Calculated properties

When Co diffusion along the Σ11 [1-10] symmetric tilt boundary with a (113) boundary plane in fcc Cu is calculated with r²SCAN (remark: this method missed its lab check), the segregation energy from its most stable site in bulk Cu (negative if bound) is 0.00 eV.